{"formula": "transition state of the gas-phase ligand exchange Rh(cod)Cp + Al(CH3)3 → Rh(CH3)(cod) + Al(CH3)2Cp", "case": "singlet path, step 1 of 2; cod: 1,5-cyclooctadiene", "xc": "ωB97X-D3(BJ)", "Al-C distance (bond that the reaction forms) [Å]": 2.40, "Al-C Mayer bond order (bond that the reaction forms)": 0.39}
{"formula": "gaseous Al(CF3)3⁻", "case": "doublet, anion of: tris(trifluoromethyl)aluminium", "xc": "ωB97X-D3(BJ)", "Al-C distance (center to ligand) [Å]": 2.060, "C-Al-C angle [degrees]": 106}
{"formula": "gaseous AlMe2(iPr-amd)", "case": "iPr-amd: N,N'-diisopropylacetamidinato", "xc": "PBE0-D3(BJ)", "Al-C distance (centre to ligand) [Å]": 1.964, "Al-N distance (centre to ligand) [Å]": 1.940, "intrinsic atomic orbital charge on the central Al [e]": 1.12, "Bader charge on the central Al [e]": 2.39}
{"formula": "complex of Al(CH3)2I with Al(CH3)I2 formed when Al(CH3)3 and AlI3 exchange ligands in the gas phase", "case": "singlet", "xc": "ωB97X-D3(BJ)", "Al-C distance (bond that the reaction forms) [Å]": 1.93, "Al-C Mayer bond order (bond that the reaction forms)": 1.18}
{"formula": "transition state of the gas-phase ligand exchange Ir(EtCp)(chd) + Al(CH3)3 → Ir(CH3)(chd) + Al(EtCp)(CH3)2", "case": "singlet path, step 1 of 2; chd: 1,3-cyclohexadiene", "xc": "ωB97X-D3(BJ)", "Al-C distance (bond that the reaction forms) [Å]": 2.40, "Al-C Mayer bond order (bond that the reaction forms)": 0.35}
{"formula": "reactant complex of the gas-phase ligand exchange Si(CH3)3(N(CH3)2) + AlCl3 → SiCl(CH3)2(N(CH3)2) + Al(CH3)Cl2", "case": "singlet", "xc": "ωB97X-D3(BJ)", "Al-C distance (bond that the reaction forms) [Å]": 3.50, "Al-C Mayer bond order (bond that the reaction forms)": 0.00}
{"formula": "reactant complex of the gas-phase ligand exchange ScCp3 + Al(CH3)3 → Sc(CH3)Cp2 + Al(CH3)2Cp", "case": "singlet", "xc": "ωB97X-D3(BJ)", "Al-C distance (bond that the reaction forms) [Å]": 2.50, "Al-C Mayer bond order (bond that the reaction forms)": 0.30}
{"formula": "the reactant complex of the gas-phase ligand exchange Rh(CH2CHCH2)3 + Al(CH3)3 → Rh(CH2CHCH2)2(CH3) + Al(CH2CHCH2)(CH3)2", "case": "singlet", "xc": "ωB97X-D3(BJ)", "Al-C distance (bond that the reaction forms) [Å]": 2.99, "Al-C Mayer bond order (bond that the reaction forms)": 0.00}
{"formula": "the reactant complex of the gas-phase ligand exchange SiH(CH3)3 + AlCl3 → SiHCl(CH3)2 + Al(CH3)Cl2", "case": "singlet", "xc": "ωB97X-D3(BJ)", "Al-C distance (bond that the reaction forms) [Å]": 3.56, "Al-C Mayer bond order (bond that the reaction forms)": 0.00}
{"formula": "gaseous AlMe2Cl(PH3)", "xc": "PBE0-D3(BJ)", "Al-C distance (centre to ligand) [Å]": 1.956, "Al-Cl distance (centre to ligand) [Å]": 2.159, "Al-P distance (centre to ligand) [Å]": 2.554, "intrinsic atomic orbital charge on the central Al [e]": 0.95, "Bader charge on the central Al [e]": 2.33}
{"formula": "gaseous Al(C2H5)2(acac)", "case": "acac: acetylacetonate", "xc": "PBE0-D3(BJ)", "Al-C distance (centre to ligand) [Å]": 1.963, "Al-O distance (centre to ligand) [Å]": 1.847, "intrinsic atomic orbital charge on the central Al [e]": 1.21, "Bader charge on the central Al [e]": 2.41}
{"formula": "gas-phase reaction Al(CH3CH(CH3)O)(CH3)2 + Si(O)(OSiH3)2 → Al(OSi(CH3)(OSiH3)2)(CH3CH(CH3)O)(CH3)", "case": "second reactant: a molecular model of a silanone, which is an Si=O; surface modeled: silica", "xc": "ωB97X-D3(BJ)", "Al-C distance (reacting bond in the first reactant) [Å]": 1.95, "Al-C Mayer bond order (reacting bond in the first reactant)": 1.08, "Hirshfeld charge on the Al in the first reactant [e]": 0.61}
{"formula": "gaseous AlMeCl2⁺", "case": "doublet, cation of: dichloro(methyl)aluminium", "xc": "ωB97X-D3(BJ)", "Al-C distance [Å]": 2.248, "Al-Cl distance (center to ligand) [Å]": 2.019, "smallest C-Al-Cl angle [degrees]": 106, "largest C-Al-Cl angle [degrees]": 107, "Cl-Al-Cl angle [degrees]": 147}
{"formula": "gas-phase encounter complex of Al(CH3)3 and Si(OH)(OSiH3)3 leading to Al(CH3)2(OH) and Si(CH3)(OSiH3)3", "case": "singlet; second reactant: a molecular model of a lone silanol; surface modeled: silica", "xc": "ωB97X-D3(BJ)", "Al-C distance (bond that the reaction breaks) [Å]": 1.97, "Al-C Mayer bond order (bond that the reaction breaks)": 1.01, "Si-O distance (bond that the reaction breaks) [Å]": 1.67, "Si-O Mayer bond order (bond that the reaction breaks)": 1.08, "Al-O distance (bond that the reaction forms) [Å]": 2.02, "Al-O Mayer bond order (bond that the reaction forms)": 0.40}
{"formula": "an intermediate of the gas-phase ligand exchange Rh(cod)Cp + AlH3 → RhH(cod) + AlH2Cp", "case": "singlet, with both the old and the new bonds; cod: 1,5-cyclooctadiene", "xc": "ωB97X-D3(BJ)", "Al-C distance (bond that the reaction forms) [Å]": 2.12, "Al-C Mayer bond order (bond that the reaction forms)": 0.84}
{"formula": "the transition state of the gas-phase ligand exchange Rh(CH2CHCH2)(CO)2 + Al(CH3)3 → Rh(CH3)(CO)2 + Al(CH2CHCH2)(CH3)2", "case": "singlet path, step 1 of 2", "xc": "ωB97X-D3(BJ)", "Al-C distance (bond that the reaction forms) [Å]": 2.19, "Al-C Mayer bond order (bond that the reaction forms)": 0.56}
{"formula": "Rh(CH2CHCH2)(CO)2 + AlH3 → RhH(CO)2 + AlH2(CH2CHCH2) TS (ligand exchange, gas phase)", "case": "singlet path, step 1 of 2", "xc": "ωB97X-D3(BJ)", "Al-C distance (bond that the reaction forms) [Å]": 2.82, "Al-C Mayer bond order (bond that the reaction forms)": 0.12}
{"formula": "the gas-phase insertion Al(CH3CH(CH3)O)(CH3)2 + SiH2 → Al(CH3CH(CH3)O)(SiH2CH3)(CH3)", "xc": "ωB97X-D3(BJ)", "Al-C distance (reacting bond in the first reactant) [Å]": 1.95, "Al-C Mayer bond order (reacting bond in the first reactant)": 1.08, "Hirshfeld charge on the Al in the first reactant [e]": 0.61}
{"formula": "gaseous AlMe2(NHiPr)", "xc": "PBE0-D3(BJ)", "Al-C distance (centre to ligand) [Å]": 1.956, "Al-N distance (centre to ligand) [Å]": 1.775, "intrinsic atomic orbital charge on the central Al [e]": 1.15, "Bader charge on the central Al [e]": 2.33}
{"formula": "gaseous AlMe(acac)⁻", "case": "triplet, anion of: (acetylacetonato)(methyl)aluminium", "xc": "ωB97X-D3(BJ)", "remark": "a ground state's spin is unsure", "Al-C distance (center to ligand) [Å]": 1.991, "Al-O distance (center to ligand) [Å]": 1.793, "smallest C-Al-O angle [degrees]": 110, "largest C-Al-O angle [degrees]": 111, "O-Al-O angle [degrees]": 102}
{"formula": "the product complex of the gas-phase ligand exchange Al(CH3)2Cl + AlI3 → Al(CH3)ClI + Al(CH3)I2", "case": "singlet", "xc": "ωB97X-D3(BJ)", "Al-C distance (bond that the reaction breaks) [Å]": 4.27, "Al-C Mayer bond order (bond that the reaction breaks)": 0.00, "Al-I distance (bond that the reaction breaks) [Å]": 5.18, "Al-I Mayer bond order (bond that the reaction breaks)": 0.00, "Al-I distance (bond that the reaction forms) [Å]": 2.45, "Al-I Mayer bond order (bond that the reaction forms)": 1.19}
{"formula": "reactant complex of the gas-phase reaction Al(CH3CH(CH3)O)(CH3)2 + cyclo[NHSiH2NHSiH2] → Al(NHSiH2NHSiH2CH3)(CH3CH(CH3)O)(CH3)", "case": "singlet; second reactant: a molecular model of a silazane ring of two Si; surface modeled: silicon nitride", "xc": "ωB97X-D3(BJ)", "Al-C distance (bond that the reaction breaks) [Å]": 1.97, "Al-C Mayer bond order (bond that the reaction breaks)": 1.11, "Si-N distance (bond that the reaction breaks) [Å]": 1.80, "Si-N Mayer bond order (bond that the reaction breaks)": 0.90, "Al-N distance (bond that the reaction forms) [Å]": 2.02, "Al-N Mayer bond order (bond that the reaction forms)": 0.51}
{"formula": "gas-phase ligand exchange between Al(CH3)2Cl and Zn(C2H5)2 to form Al(C2H5)(CH3)Cl and Zn(C2H5)(CH3)", "xc": "ωB97X-D3(BJ)", "Al-C distance (reacting bond in the first reactant) [Å]": 1.94, "Al-C Mayer bond order (reacting bond in the first reactant)": 1.10, "Hirshfeld charge on the Al in the first reactant [e]": 0.58, "Zn-C distance (reacting bond in the second reactant) [Å]": 1.96, "Zn-C Mayer bond order (reacting bond in the second reactant)": 0.97, "Hirshfeld charge on the Zn in the second reactant [e]": 0.48}
{"formula": "gas-phase protolysis Al(CH3CH(CH3)O)(CH3)2 + HCOOH → Al(CH3CH(CH3)O)(HCOO)(CH3) + CH4", "xc": "ωB97X-D3(BJ)", "Al-C distance (reacting bond in the first reactant) [Å]": 1.95, "Al-C Mayer bond order (reacting bond in the first reactant)": 1.08, "Hirshfeld charge on the Al in the first reactant [e]": 0.61, "H-O distance (reacting bond in the second reactant) [Å]": 0.97, "H-O Mayer bond order (reacting bond in the second reactant)": 0.95}